We ran LDA+SOC on Ti₃Ta₃GeSi₂ in No. 189 and found that its density of states within about 0.4 eV of the Fermi level is 0.776 states/eV per atom.
We ran GGA-PBEsol on a (101̄0) slab of WCoGe in No. 189 (15.6 Å film) and found that its net moment is 0.30 μB per atom.
We ran HSE on Ir on the Pt site (IrPt) (12-fold site) in Pt₅InGe in No. 123 (1 in 20) and found that its substitution energy is 1.42 eV.
We ran GGA-PBEsol on neutral interstitial H (Hᵢ) in HfPdSi in No. 62 (24-atom cell) and found that its theoretical gap between filled and empty levels is 0.000 eV.